Computed values

Ag6GeSO8 in I41/amd, Mo substituting for Ag (5-fold site), 1 in 12
functional: DFT (PBEsol)
remark: doubtful
energy of substitution: 0.3 eV

calcium zirconium tin sulfide (Ca₂ZrSnS₆) in P2₁/c, No. 14
functional: DFT (PBEsol)
remark: doubtful
static ε_r: 36

L12 Ni₃Si, Li_Ni center, sublattice concentration 1/24
functional: r²SCAN-L
remark: doubtful: it includes the strain energy of another functional's geometry
energy of substitution: 0.2 eV

Au-Cu-Sn compound AuCuSn₂ in P1, No. 1, Snᵢ× center, supercell size: 24 atoms, reference: pure elements
functional: SG4
remark: doubtful: it includes the strain energy of another functional's geometry
energy of formation: 0.7 eV